Simulation summary

PET-OMat-S (machine-learned potential) predicts that tetragonal intermetallic AgPd5AlGa (space group I4mm, tetragonal) (remark: without LO-TO splitting) has an ω_max(Γ) of 282 cm⁻¹.

SevenNet-l3i5 (machine-learned potential) gives tetragonal TiNiFe2Ir2Al2 (space group P-4m2, tetragonal) (remark: not the ground state; without LO-TO splitting) an ω_max(Γ) of 339 cm⁻¹.